First-principles data

pristine TiN (100) facet, surface Ti atom (bonded to 5 N, and to O of the adsorbate; level with the adsorbate-free surface's top heavy atom) beside the adsorbed product of the step CoCp(CO)2 → Co(C5H5)(CO)* + CO*, coverage 0.86 per nm² by r2SCAN ΔSCF on r2SCAN+rVV10 geometries (remark: its lab check passed, but had no case like this; its calibration, in a metal, may not carry over; the product may have lower forms) => E_B(Ti 2p3/2) (E_F = 0, calibrated to one experimental line) 455.05 eV